Computed values

According to PBE+D3(BJ), Ca3MgCl8 (space group C2/m) has a K$_{0}$ of 18 GPa.
According to PBEsol, MnP-type NiSi (100) (10.2 Å thin film) has a work function φ of 4.9 eV. When NiSi (Pnma) is measured, the work function is 4.82 eV.
According to LDA, the (110) surface of VPtSi (space group F-43m) (10.2 Å film) (remark: doubtful: it includes the strain energy of another functional's geometry) has a specific surface energy of 2.0 J/m^2.
At the PBE level, Hf3Rh3SiGe2 (space group P-6) shows a density of states within about 0.4 eV of the Fermi energy of 0.571 states/eV per atom.
According to PBE, orthorhombic CrGaMn$_{2}$N (space group Pmm2) (remark: doubtful: it includes the strain energy of another functional's geometry) has a formation enthalpy of -0.3 eV per atom.
At the LDA level, orthorhombic GaIn$_{2}$La$_{3}$Pt$_{3}$ (space group Amm2) shows a density of states within about 0.4 eV of the Fermi energy of 0.650 states/eV per atom.
According to PBE, a thin (100)-oriented layer of O$_{4}$TaW (thickness ≈ 10 Å, indexed as {110} in the underlying tetragonal cell) has a density of states within about 0.2 eV of the Fermi energy of 0.448 states/eV per atom.
According to PBE+D3(BJ), a free-standing 2D crystal of trigonal SSeW (space group P$\bar{3}$m1) (1L) (remark: doubtful) has an electron affinity of 3.2 eV.
At the HSE06 level, chalcopyrite AgAlS$_{2}$ (110) (space group I$\bar{4}$2d) (6.0 Å thin film) shows an electron affinity of 4.0 eV.
At the PBEsol level, CsSrCl3 (space group Cmcm) shows a m$_{e}$* of 0.42 m0.
At the r2SCAN level, rhombohedral AlLa$_{2}$O$_{6}$Sc (space group R$\bar{3}$) shows a formation enthalpy of -3.7 eV per atom.
At the r2SCAN level, nickel on the iron site in hexagonal B$_{4}$CrFe (space group P$\bar{6}$m2) (sublattice concentration 1/4) (remark: doubtful: it includes the strain energy of another functional's geometry) shows a substitution energy of 0.3 eV.
According to MACE-MPA-0 (machine-learned potential), orthorhombic ordered TiNiGe$_{0.5}$Si$_{0.5}$ (100) (space group Pmn2$_{1}$) (5.6 Å thin film) has a specific surface energy of 2.2 J/m^2.
At the PBE level, tetragonal ordered Si$_{0.5}$Ge$_{0.5}$C (space group P$\bar{4}$m2) shows a modulus of rigidity (Hill average) of 165.2 GPa, a Hill-averaged Young's modulus of 385.1 GPa, a mixing energy relative to SiC and GeC in the F$\bar{4}$3m structure of 8.615 meV atom⁻¹, a Voigt-Reuss-Hill Poisson ratio ν$_{VRH}$ of 0.166, a longitudinal wave speed c$_{L}$ in a polycrystal of 9.495 km s⁻¹ and a v$_{t}$ (polycrystal) of 6.009 km s⁻¹.
According to RPBE, platinum on the gold site in cubic Laves phase Au$_{2}$Na (x_Pt = 25%) has a density of states within about 0.4 eV of the Fermi energy of 0.275 states/eV per atom.
At the PBE level, monoclinic Ag$_{4}$Br$_{5}$Na (100) (space group C2/m) (12.0 Å thin film) shows an electron affinity of 5.3 eV.
According to PBE, a thin (101)-oriented layer of Si$_{2}$W (thickness ≈ 9 Å) has a density of states within about 0.2 eV of the Fermi energy of 0.441 states/eV per atom.
At the B3LYP level, cubic ordered InSb$_{0.25}$As$_{0.75}$ (space group P$\bar{4}$3m) shows a calculated largest spacing between adjacent energy levels near the Fermi level of 0.783 eV and a calculated ε(lowest unoccupied) − ε(highest occupied) of 0.783 eV.
At the PBEsol level, trigonal Al$_{2}$As$_{2}$GaP (space group P3m1) shows a lattice parameter a of 3.961 Å and a length of lattice vector c of 9.706 Å.
According to EAM (force field), tetragonal AlCo$_{3}$Fe$_{2}$ (space group P4/mmm) has a lowest zone-center optical phonon frequency (negative if imaginary) of 126.0 1/cm.
According to PBE, monoclinic ordered Hf$_{0.5}$Ti$_{0.5}$O$_{2}$ (space group P2/c) has a V/N of 13 Å³ per atom.
At the GFN1-xTB (tight binding) level, triclinic Ge$_{3}$PSi$_{12}$ (space group P1) (near configuration) (remark: doubtful) shows a calculated largest spacing between adjacent energy levels near the Fermi level of 0.215 eV.
At the MS2 level, cubic MgO (110) (space group Fm$\bar{3}$m) (12.0 Å thin film) shows an ionization potential (IP) of 4.8 eV. As measured, MgO (Fm-3m) has an ionisation energy of 6.7 eV (MIES).
At the PBEsol level, tetragonal F$_{4}$Pd (100) (space group I4$_{1}$md) (13.2 Å thin film) shows an average nearest-neighbor distance ⟨d$_{NN}$⟩ of 1.896 Å, a distance between the top and bottom atomic planes of the slab of 12.79 Å and a minimum nearest-neighbour distance of 1.853 Å.